Simulation summary

dicobalt germanide (Co2Ge) in Pnma, No. 62; r²SCAN; density of states N(E) averaged over approximately E_F ± 0.4 eV: 0.691 states/eV per atom; spin polarization around the Fermi energy: -40.38 %; maximum local spin moment: 1.125 μB
RuIrGeSi in P4mm, No. 99; optB88-vdW; enthalpy of formation: -0.13 eV per atom
ordered In0.75Ga0.25N in Cm, No. 8, +2.4% biaxial strain in the (001) plane, other dimensions held; HSE06; theoretical lowest direct bandgap: 0.665 eV
ordered Ge0.5Si2.5N4 in Pm, No. 6, +3% biaxial strain in the (001) plane, other dimensions held; GFN1-xTB (tight binding); effective mass of electrons: 0.97 m0
ordered Cd0.5Zn0.5S in P-4m2, No. 115, +0.75% biaxial strain in the (001) plane; Stillinger-Weber (force field); ΔE vs. the undeformed cell: 0.978 meV/atom; mean in-plane stress (negative in compression): 0.937 GPa
cubic lead zirconate, started as Pm-3m; PBEsol (remark: doubtful: it includes the strain energy of another functional's geometry); energy difference ΔE with respect to the P4mm phase: 25.10 meV/atom
Sn4Se4TeS3, sheet, on the lattice of Zr4Se4TeS3; HSE06; theoretical lowest direct bandgap: 1.306 eV
HgTaO3 (mercury tantalum oxide) in Pm-3m, No. 221; WC; density of states N(E) averaged over approximately E_F ± 0.2 eV: 0.306 states/eV per atom
InOCl, sheet; BLYP; theoretical lowest direct bandgap: 2.369 eV
ordered Si0.5Ge0.25Sn0.25 in Pm, No. 6, +1.5% biaxial strain in the (010) plane; r²SCAN; lowest q = 0 optical phonon frequency ν_opt (minus sign if imaginary): 50.18 cm⁻¹
GeGa2Sb2Se7 in P3m1, No. 156; r²SCAN (remark: doubtful: it includes the strain energy of another functional's geometry); enthalpy of formation: -0.33 eV per atom
cubic Laves phase erbium dialuminide; PBE; lattice parameter a: 7.878 Å; crystal density: 6.011 g/cm³; mean NN distance: 2.946 Å; vs measured: a = 7.795 Å (Cu2Mg type), density 6.203 g/cm³ (X-ray density)
ordered Sc0.5In0.5N in P4/mmm, No. 123; PBEsol; cell volume per atom: 11.9 Å^3/atom
Cd6Se5Te in P3m1; r²SCAN; theoretical lowest direct bandgap: 0.497 eV
InSbSTe2 in R3m, No. 160; SevenNet-0+D3(BJ) (machine-learned potential); cell volume per atom: 27.8 Å^3/atom
ordered Ge0.75Si0.25O2 in C2/m, No. 12, -2.4% uniaxial strain along [001], other dimensions held; PBEsol; hole effective mass m_h* harmonically averaged over directions: 1.303 m0; ΔE vs. the undeformed cell: 5.937 meV/atom; axial stress under uniaxial loading (tensile positive): -8.413 GPa